Simulation summary

extra F atom at the dangling bond of a C atom bound to three Si atoms near the interface in model 3 of SiO₂ on the (0001) and (000-1) faces of 4H-SiC, distance from interface 2 0.9 Å, within 4H-SiC, (000-1) C-face in contact with SiO₂ | r2SCAN meta-GGA (remark: one site in one model; the site was built around H, so may be tight; a lower structure may be missing; not checked against measurements) | reaction energy ΔE for passivation with F₂ molecules as the atom reservoir (ΔE < 0 if exothermic, EF at midgap in 4H-SiC): -3.24 eV | passivation reaction energy (negative if exothermic) from HF, releasing 1/2 H2 (Fermi level at mid-gap of 4H-SiC): -0.42 eV
the 180° domain wall on (100) in polar orthorhombic (Pca21) HfO2, with the tetragonal pattern reversed and the polar layers in register | r2SCAN+rVV10 (remark: not checked against measurements) | areal energy density of the domain wall: 283.3 mJ/m² | wall-migration barrier for the entire wall advancing one step, each O staying in its own cation tetrahedron: 1023.6 mJ/m² | critical electric field for barrier-free sideways motion of the whole domain boundary at 0 K, with no O leaving its cation tetrahedron: 87 MV/cm | polarization jump across the domain wall, O kept within its cation tetrahedron: 108.0 μC cm⁻² | expansion perpendicular to the domain wall: -4 pm
diamond-cubic Ge (Fd-3m), interstitial Mn, in its lowest form at each charge | HSE06 hybrid DFT | P_min (q = +1, EF at VBM), lowest principal value of the elastic dipole tensor Pij (P > 0 for expansion): 4.2 eV | intermediate principal value of the elastic dipole tensor (positive = expansive) for charge state +1, Fermi level at the VBM: 6.3 eV | highest principal component of the elastic dipole tensor, P_max (charge state +1, Fermi level at the valence band maximum, positive for expansion of the host): 6.3 eV
gas-phase reaction HfCpCl3 + Si(OH)3(Si(OH)3) → Hf(Si(OH)3)CpCl2 + SiCl(OH)3, second reactant: a molecular model of an oxygen vacancy, which is an Si-Si bond; surface modeled: silica | transition-state theory with Eckart tunneling on ωB97M-V//ωB97X-D3(BJ) (remark: not checked against measurements; another of the model's groups binds in the highest saddle, which may lie too low; a far lower saddle may exist) | decadic logarithm of the reaction rate constant in cm³ per molecule per second at 100 °C in the high-pressure limit: -23.6 | decadic logarithm of the reaction rate constant in cm³ per molecule per second at 200 °C in the high-pressure limit: -22.6 | decadic logarithm of the reaction rate constant in cm³ per molecule per second at 300 °C in the high-pressure limit: -21.9 | decadic logarithm of the reaction rate constant in cm³ per molecule per second at 400 °C in the high-pressure limit: -21.4
clean anatase TiO₂(101) surface, etch step PF3(g) → F (on 1 Ti) + PF2 (on 1 O and 1 Ti) (PF3 breaking its P-F bond), simulation box with 1.16 nm² in-plane area | transition-state theory on rev-vdW-DF2//r2SCAN+rVV10 (remark: not checked against measurements) | common logarithm of the rate in s⁻¹ per empty site for crossing the barrier from the gas at 1 Torr and 25 °C: -4.9 | common logarithm of the rate in s⁻¹ per empty site for crossing the barrier from the gas at 1 Torr and 250 °C: -2.3 | common logarithm of the rate in s⁻¹ per empty site for crossing the barrier from the gas at 1 Torr and 600 °C: -0.7 | log10 k (k in s⁻¹, reaction from the adsorbed state, 25 °C): -0.1 | log10 k (k in s⁻¹, reaction from the adsorbed state, 250 °C): 4.9 | log10 k (k in s⁻¹, reaction from the adsorbed state, 600 °C): 7.6
zinc blende AlAs (F-43m), Cu_Al | r2SCAN with HSE06 band edges + a polaron self-interaction correction (remark: this method missed its lab check on levels) | zero-phonon line energy E_ZPL for capture of an electron by the defect with charge -1: 0.65 eV | reorganization energy for electron capture by the q = -1 defect: 0.16 eV | avg. phonon energy (e⁻ capture at q = -1): 38 meV | Huang–Rhys factor (lower bound) for electron capture in the -1 charge state: 4.1 | classical nonradiative multiphonon (NMP) barrier for electron capture in charge state -1: 0.39 eV | spectral width of the emission at T = 300 K (e⁻ capture, initial q = -1): 0.23 eV
clean C54-TiSi₂(001), surface Ti atom (bonded to H and 7 Si, and to C of the adsorbate; 0.1 Å below the adsorbate-free surface's top heavy atom) beside reacted Ta(NtBu)(NEt2)3 (split into C12H29N3Ta (on Si and Ti) and C4H10N (on Si and Ti)), θ = 0.64 nm⁻² | PBEsol ΔSCF on r2SCAN+rVV10 geometries (remark: its lab check passed, but had no case like this; the thin slab distorts; the surface is metastable, as it has a lower form; its calibration, in a metal, may not carry over; other products may be lower) | Ti 2p3/2 binding energy (referenced to the Fermi level, calibrated to one measured line): 453.59 eV
polar orthorhombic (Pca21) HfO2 with Ca on 6.25% of the cation sites and Mo on 6.25% of the cation sites, stress-free, one quasi-random Hf28Ca2Mo2O64 cell, uniform polarization reversal with oxygen crossing the cation planes, through Pbcm | HSE06 on r2SCAN+rVV10 geometries (remark: not checked against measurements) | switching barrier Eb: 171.9 meV per formula unit
cation-codoped polar orthorhombic ZrO₂ containing Al (3.12% of cation sites) and Ta (3.12% of cation sites), stress-free cell, one SQS of composition Zr₃₀AlTaO₆₄, uniform +P to -P reversal, polar ↔ spacer layers | r2SCAN meta-GGA (remark: the same calculation in r2SCAN+rVV10 missed its lab check; another path to the same state is lower; real films switch at far lower fields) | ideal coercive field from the steepest point of the switching energy profile, forward: 9.5 MV/cm | theoretical intrinsic coercivity from the steepest slope of the polarization-reversal path, backward: 9.7 MV/cm
extra potassium atom in phosphosilicate glass with a 1:8 P-to-Si ratio, charge +1, Fermi level at the gap centre, ⟨lowest-energy site⟩ averaged over the simulation cells | r2SCAN meta-GGA (remark: not checked against measurements; the glass is a bond-switching model) | solution energy referenced to bulk K: -2.48 eV | solution energy (atomic K reference): -3.33 eV
gas-phase dissociative ionization e⁻ + Si(NMe2) → Si⁺ + NMe2 + 2 e⁻ | CCSD(T)//ωB97X-D3(BJ) (remark: not checked against measurements) | thermochemical reaction threshold ΔE(0 K): 12.06 eV
gallium zinc oxide (amorphous, 1 Ga per 1 Zn), Ga atom (neighbours O at 1.86, 1.92 and 1.93 Å; nearest metal Zn at 2.87 Å; 1.84 Å from the defect) with the most spin in its sphere at an O vacancy holding one H (charge 0; as H on metal; the missing O was bonded to 2 Ga and 2 Zn; nearest metals Ga at 1.8 Å, Ga at 1.8 Å, Zn at 2.3 Å, Zn at 2.3 Å and Zn at 3.5 Å) | HSE06 on r2SCAN geometries (remark: not checked against measurements; a learned potential made the glass; this method's Ga and In couplings were 30 to 70% too small in two measured radicals; the isotropic part lacks core polarization; this form is never the stable one in HSE06) | ⁶⁹Ga isotropic HFC constant: 3051 MHz | smallest-magnitude principal value of the ⁶⁹Ga hyperfine tensor: 2982 MHz | ⁶⁹Ga HFC tensor principal value of intermediate magnitude: 2985 MHz | largest-magnitude principal component of the gallium-69 hyperfine interaction: 3184 MHz